DFT results

[LAK on r2SCAN geometries] underdense amorphous InGaZnO4 of density 5.53 g/cm³, In atom (bonded to 6 O; to 5 O without the defect; 2.54 Å from the defect) at interstitial H (charge -1; as a hydroxyl; nearest metals In at 2.5 Å, Ga at 2.6 Å, In at 2.8 Å, In at 2.8 Å and Zn at 2.9 Å) (remark: such values missed their lab check, which had only other elements; a learned potential made the glass; it may ionize in a larger cell; metals trap two of the electrons, and in HSE06 such forms are almost never as stable as charge +1): ¹¹⁵In nuclear quadrupole coupling constant (C_Q) = 224 MHz